Simulation summary

ωB97M-V//ωB97X-D3(BJ) gives gaseous InHBr (name: bromohydridoindium) (remark: not checked against measurements) an ionisation energy (vertical) of 8.24 eV, an adiabatic ionization energy of 7.23 eV, a vertical electron affinity (VEA) of 1.73 eV, an adiabatic electron affinity of 2.25 eV and an anion VDE of 2.57 eV.